Mo5Sn (Cmmm), on the lattice of Ta5Sn; SOGGA; DOS near E_F (about ±0.2 eV): 1.064 states/eV per atom
IrCuO4 (Cmmm); LDA (remark: doubtful); volume: 9.9 Å3/atom
C4H7I2NO2 (Cc); PBEsol; volume: 15.2 Å3/atom
Ta3B2 (P4/mbm); r²SCAN-L; calculated energy gap: 0.00 eV
UAuGa (P6_3/mmc); r2SCAN; lowest optical-branch frequency at the BZ center (negative for an imaginary mode): 77.36 cm⁻¹
beta-PbO2; LDA (remark: doubtful: it includes the strain energy of another functional's geometry); enthalpy of formation: -1.16 eV per atom; vs observed: formation enthalpy = -66.12 kcal/mol (β, 298 K)
In4NPSb2 (R3m); r2SCAN; enthalpy of formation: 0.02 eV per atom
TaPtS4 (P2/m), at p = 1 GPa; HSE06+D3(BJ); volume: 18.2 Å3/atom
C9H9NO2 (P-1), biaxially strained by +2.4% in the (001) plane; rVV10; strain energy: 0.765 meV/atom; mean in-plane stress (negative in compression): 0.538 GPa
Ni3Co4Al (P4/mmm); LDA (VWN); DOS near E_F (about ±0.2 eV): 1.221 states/eV per atom; spin polarization P close to the Fermi level: -64.46 %; largest single-site spin moment (m_max): 1.536 μB
BaAu (Pm-3m); PET-MAD-S 1.6 (machine-learned potential); G_Hill: 19.70 GPa; Young's modulus E in the Hill approximation: 51.04 GPa; relative energy E_rel (reference: Pnma structure): 0.06 meV/atom; isotropic Poisson ratio (VRH): 0.296; longitudinal sound velocity v_l (polycrystalline): 2.776 km s⁻¹; v_t (polycrystal): 1.495 km s⁻¹
Ta2Ni5Pd5 (Pmmm), -2% uniaxial strain along [010]; BEEF-vdW; calculated energy gap: 0.00 eV
AuZn5 (Amm2); PET-MAD-S 1.6 (machine-learned potential); volume: 14.8 Å3/atom
InGa7Te2Se6 (P3m1), at p = 2 GPa; BLYP+D3(BJ) (remark: doubtful: the gap is so narrow that the bands may be crossed or inverted); calculated direct band gap: 0.056 eV
Ti4Co3 (R-3); PET-OMat-S (machine-learned potential); c44: 43.94 GPa; isotropic Poisson ratio (VRH): 0.354; longitudinal sound velocity v_l (polycrystalline): 5.670 km s⁻¹; v_t (polycrystal): 2.693 km s⁻¹; Debye temperature Θ_D from the average sound velocity: 377.9 K
Ir2NiAg3 (C2/m); r²SCAN+rVV10; enthalpy of formation: 0.37 eV per atom
WRu2Pt (Amm2), -2% biaxial strain in the (001) plane; r2SCAN; DOS near E_F (about ±0.2 eV): 0.681 states/eV per atom; strain energy: 18.65 meV/atom; mean in-plane stress (negative in compression): -10.60 GPa
TiMn2Cd (P4/mmm); PBEsol+DMFT; largest persistent d-electron local moment in the paramagnet: 2.264 μB; largest instantaneous d-electron local moment: 2.836 μB
Sr2TiSnO6 (Fm-3m); SevenNet-0 (machine-learned potential); enthalpy of formation: -2.71 eV per atom
TiTaIrCo5 (Pmm2); SCAN; DOS near E_F (about ±0.2 eV): 0.696 states/eV per atom
Bi2S2Se (R3m); LDA (remark: doubtful: the gap is so narrow that the bands may be inverted); electron effective mass: 0.28 mₑ
YScTl2Se4 (P2/m); B3LYP; calculated energy gap: 1.80 eV
Au7Pb (Fm-3m); PBEsol (remark: doubtful); DOS near E_F (about ±0.2 eV): 0.351 states/eV per atom; G_Hill: 13.43 GPa; Young's modulus E in the Hill approximation: 39.06 GPa; isotropic Poisson ratio (VRH): 0.454; longitudinal sound velocity v_l (polycrystalline): 2.966 km s⁻¹; v_t (polycrystal): 0.860 km s⁻¹
TiPtSe2Te2 (Cm); r²SCAN+rVV10; volume: 24.4 Å3/atom
1T-PdTe2, [0001], [1-100] shear strain component = +0.75%; HSE06; DOS near E_F (about ±0.2 eV): 0.371 states/eV per atom; strain energy: 0.142 meV/atom; shearing stress: 0.216 GPa
PdCo3 (P6_3/mmc), parallel (FM) spin order; HSE06; magnetic moment: 1.54 μB per atom
Co3Ag6Sn2Bi (P3m1); r²SCAN+rVV10; volume: 17.4 Å3/atom
Li8SnGeO8 (Amm2), [010], [001] shear strain component = +3%; r2SCAN; avg. NN distance r_NN: 1.880 angstrom; shortest Ge–X distance (X in the first shell): 1.769 angstrom; longest Ge–neighbour distance in the first coordination sphere: 1.783 angstrom
Ba2GaO3Br (P4/nmm), at p = 6 GPa; r2SCAN; electron effective mass: 0.40 mₑ
Ru2Cu3PtAl6 (P4/mmm); HSE06; enthalpy of formation: -0.66 eV per atom
FeGa4Al (I4/mcm), under uniaxial strain of +3% in the [110] direction, other dimensions fixed; PBEsol; avg. NN distance r_NN: 2.506 angstrom; shortest Al–X distance (X in the first shell): 2.375 angstrom; longest Al–neighbour distance in the first coordination sphere: 2.375 angstrom
La3HfN2 (I4/mmm); mBEEF; volume: 21.8 Å3/atom